Calculations on CaF6Pd (P-31c) with DFT (r2SCAN) yield a maximum polar LO phonon wavenumber of 663 cm⁻¹. With r2SCAN+rVV10, we obtain for S6TiZr (Pm) (at T = 600 K) a κL along a in a single 100 nm grain of 2.5 W/(m·K), a single-grain lattice thermal conductivity κl (b axis, 100 nm grain) of 4.3 W/(m·K) and a κL along c in a single 100 nm grain of 0.51 W/(m·K). Calculations on parawollastonite (CaSiO3) (P21/c) with DFT (r2SCAN) yield a one-dimensional rms displacement of Ca atoms at 0 K of 0.047 angstrom, a one-dimensional rms displacement of Si atoms at 0 K of 0.041 angstrom and a one-dimensional rms displacement of O atoms at 0 K of 0.058 angstrom. Calculations on As2Ba2O8Sr (R-3m) with hybrid DFT (HSE06) yield a clamped-ion dielectric permittivity ε(∞) of 3.14, an index of refraction (n) of 1.77, an optical birefringence of 0.027, a normal-incidence reflectance below the band gap of 0.078 and an electronic part of the polarisability (αel) of 19.8 Å³ per formula unit. Calculations on BaO7Si2Zn2 (Cmcm) (at T = 600 K) with DFT (r2SCAN) yield a lattice heat conductivity of 1.6 W/(m·K), an isotope-pure lattice thermal conductivity (LTC) of 1.6 W/(m·K), a lattice thermal conductivity at a grain size of 100 nm of 1.4 W/(m·K), a lattice thermal diffusivity of 0.60 mm²/s, a ρc_v of 2.63 MJ/(m³ K) and a heat-capacity-weighted relative anharmonic linewidth (% of phonon frequency) of 5.3. With DFT (r2SCAN), we obtain for brushite CaHPO4·2H2O (remark: signs depend on the cell's orientation) a d33 coefficient for second-harmonic generation of 0.65 pm/V, a d31 coefficient for second-harmonic generation of -0.43 pm/V, a d32 coefficient for second-harmonic generation of 0.27 pm/V, a d12 coefficient for second-harmonic generation of -0.12 pm/V, a d13 coefficient for second-harmonic generation of -0.06 pm/V and a d11 coefficient for second-harmonic generation of 0.02 pm/V. Calculations on electrons in BeCdTe2 (I-42d) with HSE06 + SOC yield a peak thermoelectric power factor per relaxation time at room temperature for a thermopower magnitude of 100 μV/K or more of 12 ×10¹⁰ W/(m K² s). With HSE06 + SOC, we obtain for electrons in Hg2ZnTe3 (Cc) a thermopower at room temperature for a doping level of 1e+18 cm⁻³ of -114 uV/K and a thermopower at room temperature for a doping level of 1e+19 cm⁻³ of -38 uV/K. With DFT (r2SCAN), we obtain for CaInRh (Pnma) a phonon energy ħω below which 50% of the resistivity ρ(77 K) arises of 9.2 meV. With r2SCAN+U, we obtain for melilite-type Eu2MnO7Si2 (at T = 300 K) a lattice heat conductivity of 1.0 W/(m·K), an isotope-pure lattice thermal conductivity (LTC) of 1.0 W/(m·K), a lattice thermal conductivity at a grain size of 100 nm of 0.88 W/(m·K), a lattice thermal diffusivity of 0.49 mm²/s, a ρc_v of 2.12 MJ/(m³ K) and a heat-capacity-weighted relative anharmonic linewidth (% of phonon frequency) of 6.0. Calculations on AgLa2S5Y (Cmc2_1) (at T = 300 K) with DFT (r2SCAN) yield a median vg (heat carriers, lowest-κ direction) of 1.1 km/s and a median relaxation time of heat-carrying phonons along the lowest-κ direction of 2.1 ps. In the lab, O5Sc2Si (monoclinic C2/c) shows a refractive index of 1.84 (single crystal, middle principal value). With DFT (r2SCAN), we obtain for O5Sc2Si (I4_1/amd) a clamped-ion dielectric permittivity ε(∞) of 3.50, an ionic permittivity of 9.72, an index of refraction (n) of 1.87, an optical birefringence of 0.063, a normal-incidence reflectance below the band gap of 0.092 and an electronic part of the polarisability (αel) of 10.8 Å³ per formula unit.